Simulation summary

* Zn2BaGeSi [#107]: rev-vdW-DF2 density of states N(E) averaged over approximately EF ± 0.4 eV 0.196 states/eV per atom
* CdZn3Se4 [Pmm2], neutral Zn vacancy (site 1 of 2), 32-atom cell: optB88-vdW (remark: doubtful: the moment doesn't fit the electron count, so bands are partly filled on this k-mesh) M_tot per cell 0.824 Bohr magnetons, highest spin moment of any atom 0.114 Bohr magnetons
* Cd4BeSSe4 [#160]: PET-OMAD-S+D3(BJ) (machine-learned potential) lowest q = 0 optical phonon frequency ν_opt (minus sign if imaginary) 22.94 1/cm
* Cr3C [#62], (010) surface plane, slab thickness = 6.6 Å: DFT-r2SCAN (remark: doubtful) E_vac − EF 4.16 eV
* SnSr2, thin (001)-oriented layer, approx. thickness 10 Å, Eu instead of the outermost Sr: DFT-PBEsol highest spin moment of any atom 6.939 Bohr magnetons
* NiFe3Si4 [#146], Ni_Fe (q = 0) defect, 32 atoms per supercell: DFT-PBEsol density of states N(E) averaged over approximately EF ± 0.4 eV 0.602 states/eV per atom, DOS spin polarization near EF -26.34 %, M_tot per cell 5.751 Bohr magnetons, highest spin moment of any atom 0.730 Bohr magnetons
* ordered Mg0.5Zn0.5Ag [#225], Ca_Mg defect, 1 in every 8 substituted: DFT-r2SCAN a-axis length 6.471 Å, ⟨d⟩ from the doped site to its 8 NNs 2.921 Å, volume change per atom 2.312 %
* RhCoF6 [#148], (11-20) surface plane, slab thickness = 7.4 Å: DFT-PBEsol surface energy 0.83 J/m²
* AuAg3Rb2Cs2S2Se2 [#1]: DFT-HSE06 (remark: doubtful: the cells may differ in a second way, such as a distortion that only some of them made, so their differences needn't come from the stated change) E_mix (ref. CsRbAg2SSe and CsRbAu2SSe, both Amm2) -6.481 meV atom⁻¹
* chromium disilicide (CrSi2) [#70]: SCAN+rVV10 (remark: doubtful: it includes the strain energy of another functional's geometry) enthalpy of formation -0.20 eV/atom [observed: CrSi2 (P6222): formation enthalpy = -23 kcal/mol, or -0.332 eV/atom (298 K)]
* ordered Sn0.5Ge0.25Si0.25O2 [#44]: MACE-MPA-0+D3(BJ) (machine-learned potential) bulk elastic modulus 205 GPa
* ordered Li2Te0.25S0.75 [#221], As_Te defect, 1 in every 4 substituted: DFT-r2SCAN (remark: doubtful) ⟨d⟩ from the doped site to its 8 NNs 2.558 Å
* AsNbO4 [#2], Nb_As (q = 0) defect, 36 atoms per supercell: r2SCAN+D3(BJ)-ATM M_tot per cell 2 Bohr magnetons, highest spin moment of any atom 0.588 Bohr magnetons
* Sn5Ge4Si3 [#6], V_Ge (q = 0) defect (next to 2 Si and 2 Sn), 24-atom simulation cell, with respect to the elemental phases: optB88-vdW (remark: doubtful) formation enthalpy 1.08 eV
* PtIr2, thin (010)-oriented layer, approx. thickness 12 Å, Cu instead of the outermost Ir: DFT-HSE06 E_vac − EF 4.93 eV
* ordered GaTe0.5S0.5 [#12], 2D form, number of layers: 1: HSE06+D3 computed direct band gap 2.200 eV
* BiGa8Se7 [#39], two widely spaced dopants: rVV10 (remark: doubtful: the cell, or its vacuum, may be too small for this result) pairwise interaction energy ΔE_int (positive = repulsive) 0.013 eV
* WMoIrAg, (001) film, about 10 Å thick (on the ordered crystal's own axes), with Ru for the outermost Mo: TM density of states N(E) averaged over approximately EF ± 0.2 eV 1.143 states/eV per atom
* Co3Fe2, thin (0001)-oriented layer, ~10 Å thick ({111} of the parent cubic lattice), outermost Fe replaced by Ni: DFT (LDA) computed band gap Eg 0.00 eV
* SnNi2Y2 [#71], (010) surface plane, slab thickness = 8.3 Å: MACE-MPA-0 (machine-learned potential) surface energy 1.19 J/m²
* ordered LaGa0.5Al2.5 [#38], (010) surface plane, slab thickness = 6.6 Å: r2SCAN+SOC computed band gap Eg 0.00 eV
* MnCuIn2S4 [#121], Tl_In defect, 1 in every 8 substituted: DFT-r2SCAN (remark: doubtful: the cells may differ in a second way, such as a distortion that only some of them made, so their differences needn't come from the stated change) ΔE_sub -0.49 eV
* B5P2AsSb2 [#160], (11-20) surface plane, slab thickness = 6.9 Å: DFT-r2SCAN surface energy 1.24 J/m²
* In7P5As2 [#119], Pb_In defect (site 2 of 4), 1 in every 14 substituted: DFT (LDA) (remark: doubtful: it includes the strain energy of another functional's geometry) ΔE_sub 1.26 eV